Calculated properties

Within DFT (r2SCAN), Co2AlSi (space group Fm-3m) (+1.6% biaxial strain in the (110) plane) is found to have a crystal density of 6.511 g/cm³, a mean nearest-neighbor separation of 2.405 Å, a minimum distance from Co to its nearest neighbors of 2.402 Å, a longest Co bond length in the first coordination shell of 2.455 Å and an out-of-plane strain normal to (110) of -1.093 %.